DFT results

Compound  Case  Method  Remark  Result
rock salt AlN with Ca on 16.7% of the cation sites and Ta on 8.33% of the cation sites  stress-free, one quasi-random Al36Ca8Ta4N48 cell  r2SCAN  not checked against measurements  unit-cell dimension a 4.260 Å
ZrO$_{2}$ with the monoclinic P21/c structure and 6.25% cationic substitution by Ge  epitaxially strained to the (001) plane of the polar phase at +1% biaxial strain, in its own lowest-energy orientation, single Zr$_{30}$Ge$_{2}$O$_{64}$ SQS  HSE06 on r2SCAN+rVV10 geometries  not checked against measurements  relative energy with respect to the ferroelectric Pca2_1 film -59.7 meV per formula unit